Computed values

N9 Y1 Zr8 [I4/mmm]; r²SCAN; heat of formation: -1.9 eV/atom
(10-10)-oriented As15 Ga16 I1 surface [P3m1]; r²SCAN (remark: may be polar); specific surface energy: 0.5 J/m2
Ca1 N9 Na7 O7 Si8 [P1]; r2SCAN+rVV10; mean atomic volume: 12 A^3/atom
Al1 Sb3 Ti5 [Cmcm]; r²SCAN; compression modulus: 115 GPa
As1 F1 Sr1 Zn1 [P4/nmm]; r²SCAN; net magnetization: 0.0 μB/atom
Be2BPN4 [I-4]; r²SCAN; heat of formation: -1.2 eV/atom
Ag1 Cu1 Hg1 Se4 Si1 [I-4]; r²SCAN; density ρ: 6.18 g cm⁻³; decomposition energy ΔEd (compound minus competing phases): 8 meV atom⁻¹; cohesive energy: 3.08 eV/atom
Ir2 K6 O9 [Cm]; r²SCAN; heat of formation: -1.3 eV/atom
Y6RhTe5 [C2/m]; r2SCAN+rVV10 (remark: the magnetic order is undecided); max. atomic moment: 0.07 μ_B; spontaneous magnetization: 0.03 T; magnitude of the spin polarisation P at the Fermi energy: 59 %; energy change from FM to the most stable non-FM ordering: 1 meV per magnetic atom
B2TeO6 [R-3], neutral O vacancy, O-rich; r²SCAN; ΔEf: 3.8 eV
O5 Sr1 Ti2 [Cmcm]; r²SCAN; net magnetization: 0.0 μB/atom
Au2 Bi3 La5 Sb2 [P-3m1]; r2SCAN+rVV10; shear modulus G: 34 GPa; modulus of elasticity: 86 GPa
Li1 O1 Rb1 [Pnma]; HSE06; theoretical electronic band gap: 3.3 eV
Li3Cu(C6H4O3N)4·4H2O [P1]; DD-r2SCANH with spin-orbit coupling; theoretical electronic band gap: 3.8 eV
Sb2 Te3 [Pmma]; r2SCAN+rVV10, with faces that a learned potential relaxed and DFT didn't; energy of formation of a 5 nm nanocrystal based on surface slabs optimised with an ML potential instead of DFT: -0.008 eV/atom
Ni2 O8 Si2 Ti1 [P21]; r2SCAN+U; density ρ: 4.17 g cm⁻³; decomposition energy ΔEd (compound minus competing phases): 68 meV atom⁻¹